Calculated properties

HSE12s run on monoclinic RhCuAl₄ in No. 12 finished: calculated band gap = 0.0 eV
DFT-r2SCAN run on monoclinic SnGa₄S₇ in No. 7, (001) biaxial strain, ε = +2% finished: electron effective mass = 0.36 m_e